Simulation summary

formula	symmetry	system	method	remark	result
c-CCCHCHCHCH/Ru(10-11)	-	-	optB88-vdW//rev-vdW-DF2	the same calculation in rev-vdW-DF2 missed its lab check	formation energy (against CH4(g) and H2(g)) 4.90 eV
IGZO	P2/m, No. 10	F_i center, with its cations ordered, in its lowest form at each charge	DD-r2SCAN	the same atoms are lower as another defect; not checked against measurements	transition level above valence band (+1/0) 0.99 eV; pressure coefficient of the transition level's height above the valence band (+1/0) -20 meV/GPa; pressure coefficient of the transition level's depth below the conduction band (+1/0) 43 meV/GPa
α-quartz silicon dioxide	-	nearest-neighbor V_O–C_Si pair, charge -2, C1 symmetry, atom: the defect's C, with 2 O and 1 Si as neighbours	r2SCAN	the structure may be metastable in r2SCAN	on-site force constant (stiffest axis, with all other atoms held) 40.9 eV/Å²; on-site force constant (middle axis, with all other atoms held) 25.2 eV/Å²; on-site force constant (softest axis, with all other atoms held) 4.05 eV/Å²
R3m phase of InGaZnO4 with titanium impurities occupying 6.25% of the gallium lattice sites (7.7×10²⁰ per cm³)	-	crystal with Ga and Zn in separate layers, periodic array of neutral dopants, at the undoped r2SCAN lattice, no spin-orbit coupling	TASK on r2SCAN geometries	the same calculation in HSE06 missed its lab check; dopant states pin the Fermi level, so the carrier count is an estimate	optical effective mass along c (undoped host with as many electrons in rigid bands) 0.401 m_e; optical effective mass perpendicular to c (undoped host with as many electrons in rigid bands) 0.386 m_e
(-111)-oriented monoclinic HfO2 after surface hydroxylation (2.3 × 10¹⁴ terminal and 2.3 × 10¹⁴ bridging OH groups/cm²)	-	N atom (in C4H11HfN2; bonded to 2 C and Hf, and to Hf of the surface; N-C 1.46 to 1.48 Å, N-Hf 2.15 Å, N-surface Hf 2.27 Å) of the adsorbed product of the step O-Hf(NMe2)3* → O-Hf(NMe2)(NMeCH2)* + HNMe2 (earlier: Hf(NMe2)4 binds at O-H and loses NMe2 as HNMe2), coverage 0.76 per nm²	PBEsol ΔSCF on r2SCAN+rVV10 geometries	not checked against measurements; the product may have lower forms	core-level N 1s binding-energy shift (relative to N bonded to 2 C and Hf in gaseous Hf(NMe2)4) -0.12 eV
surface reaction CH2CC_ads → CHCC_ads + H_ads on CoAl(110), Al/Co termination	-	-	harmonic transition-state theory on RPBE//rev-vdW-DF2	-	log10 of the forward rate constant in s⁻¹ (200 °C) 1.5; log10 of the forward rate constant in s⁻¹ (300 °C) 3.3; log10 of the forward rate constant in s⁻¹ (400 °C) 4.6; log10 of the backward rate constant in s⁻¹ (300 °C, per site at unit coverages) 6.2
Zr-doped polar orthorhombic HfO2 (Pca2₁) with Zr on 50% of cation sites	-	stress-free, one quasi-random Hf16Zr16O64 cell, uniform polarization reversal through the tetragonal structure	HSE06 on r2SCAN+rVV10 geometries	not checked against measurements	switching barrier 59.4 meV per formula unit
amorphous 2:2:1 indium-gallium-zinc oxide	-	O atom (bonded to 1 In and 2 Ga; 3.32 Å from the defect) at interstitial H (charge +1; as a hydroxyl; nearest metals Ga at 2.4 Å, In at 2.5 Å, Zn at 2.8 Å, Ga at 2.9 Å and In at 3.4 Å)	HSE06 on r2SCAN geometries	such values missed their lab check; a learned potential made the glass	quadrupole coupling C_Q of ¹⁷O 5.08 MHz
tetragonal polymorph of ZrO2 (P42/nmc) with 12.5% of its cations replaced by Al, one cation plane normal to the polar phase's b axis being filled before the adjacent one is started, and 3.12% of its O sites left vacant to balance the charge	-	stress-free, Zr28Al4O62 cell	r2SCAN+rVV10	-	density 5.782 g/cm³; effective polar phonon frequency 244 cm-1
α-aluminium oxide	-	V_Al center, charge -2, spin 1/2, about C1 symmetry, nucleus: Al with 6 O at 1.83 to 1.95 Å, 1.87 Å from the atom with the most spin	PBEsol on HSE06 geometries	the isotropic part lacks core polarization	isotropic ²⁷Al hyperfine coupling a -18.4 MHz; axial ²⁷Al hyperfine coupling b (A∥ = a + 2b) 0.87 MHz
copper	Fm-3m, No. 225	Mg_Cu-H_i pair, 108-site supercell, 4.01 Å apart, sharing 1 host neighbour, H beside 6 Cu	r2SCAN	not checked against measurements	binding energy (positive if they attract) 0.004 eV
gas-phase reaction Ca(OMe)2 → Ca(OMe) + OMe	-	-	a collision-limit estimate on ωB97M(2)//PBE0-D3(BJ)	not checked against measurements	log10 of an upper bound on the high-pressure rate constant in s⁻¹ (200 °C) -25.4; log10 of an upper bound on the high-pressure rate constant in s⁻¹ (300 °C) -17.8; log10 of an upper bound on the high-pressure rate constant in s⁻¹ (400 °C) -12.5